{"formula": "O dangling bond (backed by one Hf) with Cl in place of the O near the interface of amorphous HfO2 on monolayer WSe2", "case": "1.3 Å into the a-HfO2 from interface 1", "xc": "r2SCAN+rVV10", "remark": "one site in one model; shallow levels aren't counted", "stable charge across the gap of monolayer WSe2 [e]": 0.00}